Computed values

r2SCAN+rVV10 with HSE06 band edges gives the Li_Cd defect in MgCdTe2 (space group No. 160) (Δμ at the growth limit of lowest defect ΔH_f) a formation energy for E_F in the middle of the band gap of 0.23 eV.

r2SCAN+U+rVV10 gives LiCrBr4 (space group No. 10) a distance to the convex hull of 23 meV/atom and a mass density of 4.29 g/cc.

DFT-r2SCAN gives a Zr2NiAs2(10-14) slab (space group No. 194) (terminated by As over Zr) a mean in-plane tensile surface stress of 2.0 N/m.

r2SCAN+rVV10 gives a C12H8N4S4Zn(010) slab (space group No. 15) (terminated by 2 S (out of C2H2S2) over 2 C (out of C2H2), 2 N (out of ZnN2), 2 S, Zn (out of ZnN2), 2 H, 2 H (out of C2H2), 2 C, 2 C, 2 N, 2 C, C2H2 (out of C2H2S2) and 2 H) a S surface-atom displacement along the outward normal, referenced to the slab center of -0.42 Å.